Simulation summary

Measurements on ZnAl2O4 (Fd-3m) find a thermal conductivity of 27.3 W/(m K) (ceramic, 97.0% dense, xenon flash). Within Boltzmann equation in the hybrid HSE06, ZnAl₂O₄ spinel (temperature: 300) is found to have a HSE06-BTE ⟨κ_l⟩ at 300 K of 29.38 W/m-K, a κ_L along the lowest-κ_L direction (HSE06, 300 K) of 29.4 W/m-K, a κ_L anisotropy (max/min) at 300 K from the HSE06 phonon BTE of 1.00, an avg. phonon linewidth/frequency (300 K, BTE, HSE06) of 0.82 % and an off-diagonal share of the lattice thermal conductivity at 300 K in an HSE06 BTE calculation of 3.37 %. BaHgGeTe₄ (space group Ama2, no. 40) (temperature: 300) was studied in Boltzmann equation in the hybrid HSE06, where its HSE06-BTE ⟨κ_l⟩ at 300 K equals 0.53 W/m-K, its lattice thermal conductivity along the least conductive direction at 300 K (BTE, HSE06) equals 0.42 W/m-K, its κ_L anisotropy (max/min) at 300 K from the HSE06 phonon BTE equals 1.40, its avg. phonon linewidth/frequency (300 K, BTE, HSE06) equals 4.52 % and its off-diagonal share of the lattice thermal conductivity at 300 K in an HSE06 BTE calculation equals 17.45 %. Within Boltzmann equation in the hybrid HSE06, Be₂BPN₄ (space group I-4, no. 82) (temperature: 300) is found to have a HSE06-BTE ⟨κ_l⟩ at 300 K of 287.74 W/m-K, a lattice thermal conductivity along the least conductive direction at 300 K (BTE, HSE06) of 274.29 W/m-K, a κ_L anisotropy (max/min) at 300 K from the HSE06 phonon BTE of 1.15, an avg. phonon linewidth/frequency (300 K, BTE, HSE06) of 0.10 % and an off-diagonal share of the lattice thermal conductivity at 300 K in an HSE06 BTE calculation of 0.03 %. LiCu₂VSe₄ (space group P-42m, no. 111) (temperature: 300) was studied in Boltzmann equation in the hybrid HSE06, where its HSE06-BTE ⟨κ_l⟩ at 300 K equals 4.91 W/m-K, its κ_L along the lowest-κ_L direction (HSE06, 300 K) equals 3.13 W/m-K, its ratio of the largest to the smallest principal lattice thermal conductivity at 300 K calculated with the HSE06 hybrid functional equals 1.9, its mean fractional phonon linewidth ⟨Γ/ω⟩ at T = 300 K from HSE06 equals 2.5 % and its off-diagonal share of the lattice thermal conductivity at 300 K in an HSE06 BTE calculation equals 1.38 %. BaCu₂O₄ (space group Cmmm, no. 65) (temperature: 300) was studied in Boltzmann equation in the hybrid HSE06, where its HSE06-BTE ⟨κ_l⟩ at 300 K equals 13.34 W/m-K, its lattice thermal conductivity along the least conductive direction at 300 K (BTE, HSE06) equals 3.81 W/m-K, its κ_L anisotropy (max/min) at 300 K from the HSE06 phonon BTE equals 8.17, its avg. phonon linewidth/frequency (300 K, BTE, HSE06) equals 1.47 % and its off-diagonal share of the lattice thermal conductivity at 300 K in an HSE06 BTE calculation equals 1.91 %. Measurements on Al2O3 (R-3c) find a thermal conductivity of 35 W/(m K) (trigonal). α-Al2O3 (space group R-3c) (temperature: 300) was studied in Boltzmann equation in the hybrid HSE06, where its HSE06-BTE ⟨κ_l⟩ at 300 K equals 36.28 W/m-K, its κ_L along the lowest-κ_L direction (HSE06, 300 K) equals 35.1 W/m-K, its κ_L anisotropy (max/min) at 300 K from the HSE06 phonon BTE equals 1.10, its avg. phonon linewidth/frequency (300 K, BTE, HSE06) equals 0.73 % and its off-diagonal share of the lattice thermal conductivity at 300 K in an HSE06 BTE calculation equals 1.69 %. Mg₂Zr₂(TeO₆)(BO₃)₂ (space group C2, no. 5) (temperature: 300) was studied in Boltzmann equation in the hybrid HSE06, where its HSE06-BTE ⟨κ_l⟩ at 300 K equals 6.90 W/m-K, its κ_L along the lowest-κ_L direction (HSE06, 300 K) equals 6.40 W/m-K, its κ_L anisotropy (max/min) at 300 K from the HSE06 phonon BTE equals 1.15, its avg. phonon linewidth/frequency (300 K, BTE, HSE06) equals 1.27 % and its off-diagonal share of the lattice thermal conductivity at 300 K in an HSE06 BTE calculation equals 4.77 %. Measurements on V2O5 (Pmmn) find a thermal conductivity of 4.4 W/(m K) (298 K). Within Boltzmann equation in the hybrid HSE06, γ′-V₂O₅ (temperature: 300) (remark: relaxed again to an a axis 10% longer than its try's) is found to have a HSE06-BTE ⟨κ_l⟩ at 300 K of 1.49 W/m-K, a κ_L along the lowest-κ_L direction (HSE06, 300 K) of 0.91 W/m-K, a ratio of the largest to the smallest principal lattice thermal conductivity at 300 K calculated with the HSE06 hybrid functional of 2.7, a mean fractional phonon linewidth ⟨Γ/ω⟩ at T = 300 K from HSE06 of 7.1 % and an off-diagonal share of the lattice thermal conductivity at 300 K in an HSE06 BTE calculation of 41.90 %. Within Boltzmann equation in the hybrid HSE06, ZrTiRu₂Rh₂Al₂ (space group R3m, no. 160) (temperature: 300) is found to have a HSE06-BTE ⟨κ_l⟩ at 300 K of 23.98 W/m-K, a lattice thermal conductivity along the least conductive direction at 300 K (BTE, HSE06) of 23.77 W/m-K, a κ_L anisotropy (max/min) at 300 K from the HSE06 phonon BTE of 1.01, an avg. phonon linewidth/frequency (300 K, BTE, HSE06) of 0.30 % and an off-diagonal share of the lattice thermal conductivity at 300 K in an HSE06 BTE calculation of 1.00 %. Within Boltzmann equation in the hybrid HSE06, Lu7BiMo4O24 (space group P2) (temperature: 300) is found to have a HSE06-BTE ⟨κ_l⟩ at 300 K of 1.39 W/m-K, a lattice thermal conductivity along the least conductive direction at 300 K (BTE, HSE06) of 1.21 W/m-K, a κ_L anisotropy (max/min) at 300 K from the HSE06 phonon BTE of 1.22, an avg. phonon linewidth/frequency (300 K, BTE, HSE06) of 4.53 % and an off-diagonal share of the lattice thermal conductivity at 300 K in an HSE06 BTE calculation of 45.27 %. Within Boltzmann equation in the hybrid HSE06, BaCd₂Sb₂ (space group Pnma, no. 62) (temperature: 300) is found to have a HSE06-BTE ⟨κ_l⟩ at 300 K of 0.59 W/m-K, a lattice thermal conductivity along the least conductive direction at 300 K (BTE, HSE06) of 0.43 W/m-K, a κ_L anisotropy (max/min) at 300 K from the HSE06 phonon BTE of 2.07, an avg. phonon linewidth/frequency (300 K, BTE, HSE06) of 4.45 % and an off-diagonal share of the lattice thermal conductivity at 300 K in an HSE06 BTE calculation of 24.61 %. Li₂AuTaTe₄ (space group P-42m, no. 111) (temperature: 300) was studied in Boltzmann equation in the hybrid HSE06, where its HSE06-BTE ⟨κ_l⟩ at 300 K equals 2.33 W/m-K, its lattice thermal conductivity along the least conductive direction at 300 K (BTE, HSE06) equals 1.48 W/m-K, its κ_L anisotropy (max/min) at 300 K from the HSE06 phonon BTE equals 2.73, its mean fractional phonon linewidth ⟨Γ/ω⟩ at T = 300 K from HSE06 equals 3.1 % and its off-diagonal share of the lattice thermal conductivity at 300 K in an HSE06 BTE calculation equals 1.78 %. Within Boltzmann equation in the hybrid HSE06, InIrS₃ (space group R-3, no. 148) (temperature: 300) is found to have a HSE06-BTE ⟨κ_l⟩ at 300 K of 8.85 W/m-K, a lattice thermal conductivity along the least conductive direction at 300 K (BTE, HSE06) of 6.20 W/m-K, a κ_L anisotropy (max/min) at 300 K from the HSE06 phonon BTE of 1.64, an avg. phonon linewidth/frequency (300 K, BTE, HSE06) of 0.87 % and an off-diagonal share of the lattice thermal conductivity at 300 K in an HSE06 BTE calculation of 1.44 %. Within Boltzmann equation in the hybrid HSE06, Sc2SnS5 (space group C2/m) (temperature: 300) is found to have a HSE06-BTE ⟨κ_l⟩ at 300 K of 4.69 W/m-K, a lattice thermal conductivity along the least conductive direction at 300 K (BTE, HSE06) of 1.91 W/m-K, a κ_L anisotropy (max/min) at 300 K from the HSE06 phonon BTE of 4.33, an avg. phonon linewidth/frequency (300 K, BTE, HSE06) of 2.14 % and an off-diagonal share of the lattice thermal conductivity at 300 K in an HSE06 BTE calculation of 4.06 %.